Computed values

r²SCAN predicts that tetragonal Na4IrO4 in I4/m has a cell volume per atom of 13.2 Å³ per atom. r²SCAN gives the (101) surface of HgIn2GeN4 in I-42m a surface energy γ of 1.64 J/m^2. GW (G0W0 from r2SCAN) gives BaZnO2 in P3121 (start: r²SCAN) a calculated band gap of 4.43 eV. r2SCAN+rVV10 predicts that hexagonal Y3Pd2Ag3 in P-62m has an elastic shear modulus of 32 GPa and a modulus of elasticity of 84 GPa. DD-RSH-CAM, as a correction to r2SCAN+rVV10 gives the (111) face of antifluorite Mg2Si a DD-RSH-CAM ionization potential of 3.34 eV and an EA (DD-RSH-CAM) of 2.80 eV. r²SCAN predicts that an isolated Au impurity in monoclinic Ti2TaC2 in C2/c has a solution energy of Au of 3.38 eV, an enthalpy of solution of Au at saturation of 4.27 eV and a relaxation volume of the Au solute of -0.2 Å3. anisotropic Eliashberg theory in r2SCAN predicts that cubic antiperovskite La3AlN has a superconducting transition temperature from anisotropic Eliashberg theory with the r2SCAN functional of 0.2 K. the study of a defect (r2SCAN+rVV10, against HSE06's band edges) gives substitutional Bi on the Pt site in monoclinic PbPtBr6 in C2/c an E_form (mid-gap Fermi level, growth conditions favoring the defect) of 0.95 eV.